Computed values

## O11 Sr1 Ta4 in P6_322, Sc-on-Ta substitution (site 1 of 2), 1 out of 8
LDA results
remark: doubtful: it includes the strain energy of another functional's geometry
substitution energy: 4.4 eV